First-principles data

A freestanding [111]-oriented nanowire, 0.43 nm in diameter, of RuSi (space group Pm-3m) (6 atoms per repeat, as Ru3Si3) was studied in RPBE on rescaled r2SCAN geometries (remark: not checked against measurements), where its energy per atom relative to the bulk crystal at 0 K equals 1.467 eV per atom and its effective surface energy γ_eff at 0 K (excess energy per nominal area) equals 2.01 J/m^2.